Calculated properties

| Formula | Symmetry | System | Functional | Remark | Result |
|---|---|---|---|---|---|
| AgIrO$_6$PdPt | R3 | - | r2SCAN | - | computed VBM–CBM gap 0.0 eV |
| Mg$_3$O$_4$Zn | C2/c | copper substitutional on zinc, 1/4 substitution | PBEsol | doubtful: this method may have relaxed the cell to another structure than the given one | max. atomic spin moment m$_s$ 0.609 Bohr magnetons |
| Co$_4$Ge$_4$ScSn$_2$ | I-42m | - | PET-OMat-S (machine-learned potential) | - | formation energy per atom -0.3 eV atom⁻¹ |
| Na3MoCl6 | P-31c | neutral Cl vacancy, 40-atom cell, from the pure elements | PBEsol | - | energy of formation 3.5 eV |
| BiCu$_3$S$_4$ | Pmn2$_1$ | (010) face, 13.0 Å slab | PET-OMAD-S (machine-learned potential) | - | surface energy 0.3 J/m² |
| Pt$_2$Si$_2$Zn | C2/m | - | optB88-vdW | doubtful: it includes the strain energy of another functional's geometry | formation energy per atom -0.4 eV atom⁻¹ |
| Cu$_3$Eu$_2$Ga$_4$Zn | Cm | - | PET-OMat-S (machine-learned potential) | - | formation energy per atom -0.4 eV atom⁻¹ |
| Nb$_2$Pd | Fmmm | (100) face, 3.6 Å slab | HSE06 | doubtful: it includes the strain energy of another functional's geometry | surface energy 2.4 J/m² |
| In3Se2S2 | Imma | - | r2SCAN | - | D$_{calc}$ 5.228 g/cm³; mean nearest-neighbour distance 2.638 Å; a 7.955 Å; lattice constant b 8.260 Å; length of lattice vector c 10.95 Å; average distance between S and its 4 nearest neighbours 2.652 Å |
| AsLa$_2$Pd | Cmcm | (001) face, 4.4 Å slab | PBEsol | - | density of states within about 0.2 eV of the Fermi energy 1.030 states/eV per atom |
| GaTiZn | P6$_3$/mmc | - | PET-MAD-S 1.6 (machine-learned potential) | - | formation energy per atom -0.4 eV atom⁻¹ |
| Si$_4$Sn | Imm2 | - | r2SCAN | - | formation energy per atom 0.1 eV atom⁻¹ |